First-principles data

Formula & Symmetry & Method & E_form [eV atom⁻¹] & experiment \\
\hline
GeO2 & I-4m2 & DFT (LDA) & -1.9 & GeO2 (phase not stated): formation enthalpy = -580 kJ/mol (298 K) \\
ordered PbSi1.5Ge1.5C & R3m, no. 160 & DFT-PBE & 0.5 & - \\